compound	symmetry	system	functional	result
Hg2NaO2Br	P6222	temperature: 300	Boltzmann equation in PET-MAD, on a structure that the potential relaxed and DFT didn't	average lattice thermal conductivity at 300 K from the Boltzmann transport equation with a machine-learned potential 1.26 W/mK; lattice thermal conductivity along the most conductive direction at 300 K from the Boltzmann transport equation with a machine-learned potential 1.60 W/mK; min. principal κ_L (300 K, BTE, MLIP) 0.60 W/mK; κ_L,max/κ_L,min at 300 K (MLIP, BTE) 2.67; MLIP-BTE average κ_lat at 300 K with no isotope scattering 1.27 W/mK; average phonon linewidth-to-frequency ratio at 300 K from the Boltzmann transport equation with a machine-learned interatomic potential 6.2 %
Na3TlF6	P-31c	-	DFT (r2SCAN)	formation energy -2.6 eV/atom